DFT results

At the LAK on r2SCAN geometries level, an O atom (neighbours Ga at 1.85 Å (which has 4 O), Ga at 1.86 Å (4 O), In at 2.23 Å (5 O); 2.84 Å from the defect) at an O vacancy holding one H (charge +1; as H on metal; the missing O was bonded to 1 In and 2 Ga; nearest metals Ga at 2.1 Å, In at 2.5 Å, Ga at 2.6 Å, Ga at 3.2 Å and Ga at 3.4 Å) in amorphous 1:4:1 indium-gallium-zinc oxide (remark: such values missed their lab check; a learned potential made the glass) shows a quadrupole coupling C_Q of ¹⁷O of 5.49 MHz and a field-gradient asymmetry η of 0.24.

According to r²SCAN, an O atom (bonded to 2 In and 2 Ga at 1.93 to 2.46 Å) in amorphous In-Ga mixed oxide with a molar In-to-Ga ratio of 2:1 (defect-free quenched configuration #6) (remark: such values missed their lab check; a learned potential made the glass) has a quadrupole coupling C_Q of ¹⁷O of -4.42 MHz and a field-gradient asymmetry η of 0.58.